Computed values

Compound & Space group & Case & Method & Remark & ⁶⁹Ga isotropic hyperfine coupling [MHz] & Ga-69 dipolar hyperfine constant A$_{dip}$ (A∥ = A$_{iso}$ + 2A_dip) [MHz] \\
\hline
monoclinic Ga$_{2}$O$_{3}$ & - & Au$_{\mathrm{Ga}}$, charge -1, spin 1/2, on the Ga site with 6 O at a mean 2.00 Å, about C1 symmetry, nucleus: Ga with 4 O at 1.80 to 1.86 Å, 3.38 Å from the atom with the most spin & r2SCAN on HSE06 geometries & the isotropic part lacks core polarization; in a test radical the isotropic part was over 25% off the all-electron value & 16.2 & 2.19 \\
wurtzite GaN & P6$_{3}$mc & nearest-neighbor B$_{\mathrm{Ga}}$–Fe$_{\mathrm{Ga}}$ pair, charge +1, spin 3, about C1 symmetry, nucleus: Ga with 4 N at 1.93 to 1.94 Å, 4.49 Å from the atom with the most spin & DD-PBE0 on HSE06 geometries & a state with opposed spins is lower; not HSE06's ground state; the isotropic part lacks core polarization & -15.9 & 0.21 \\